DFT results

The band of the antisymmetric C-H stretch of CH3 bonded to C (2 modes per cell) at the reacting site after the step O-SiMe3* + ZnEt2 → O-ZnEt* + SiMe3Et (earlier: SiMe3(NMe2) binds at O-H and loses NMe2 as HNMe2) on α-cristobalite SiO$_{2}$(101) surface with 4.9 single silanol groups per nm² (supercell cross-section 1.6 nm²) was studied in DFT-PBEsol (remark: not checked against measurements; the product may have lower forms), where its infrared intensity (per cell, field normal to the surface) equals 11 km/mol.